First-principles data

At the r²SCAN+rVV10 level, the reaction N-H* + N-AlMe(OiPr)* → (N)2Al(OiPr)* + CH4 (later ligand exchange; following N-H* + AlMe2(OiPr) → N-AlMe(OiPr)* + CH4; the grafted Al is bonded to one N and one NH2 of the surface) on AlN(10-10), with one NH2 on each top Al and one H on each top N (0.93 nm² cell) (remark: may be largely strain) shows a d_Al-N (new bond, final state) of 1.83 Å.
According to r²SCAN+rVV10, the reaction AlCH3(g) + NH2* → NH(AlH(CH3))* (insertion in a surface bond) at a surface Ga atom on H-passivated GaN(0001), except at the reaction site (three out of four top-layer atoms carry H, as does an Ga next to the site, 1.05 nm² simulation cell) (remark: the surface rearranged as it relaxed) has a d_Al-N (new bond, final state) of 1.78 Å and a d_Al-H (new bond, final state) of 1.82 Å.